First-principles data

ScTi₅N₆ (space group C2/m, no. 12) by r2SCAN → shear modulus of elasticity 196 GPa, elastic modulus 476 GPa